A Mo atom (bonded to 6 C) of intact adsorbed Mo(CO)6 on bare MgO(100) (coverage 0.71 per nm²) was studied in HSE06 ΔSCF on r2SCAN+rVV10 geometries (remark: not checked against measurements; a bond of the surface opens; less sure for a transition metal in a compound), where its core-level Mo 3d5/2 binding-energy shift (relative to Mo bonded to 6 C in gaseous hexacarbonylmolybdenum) equals -2.11 eV.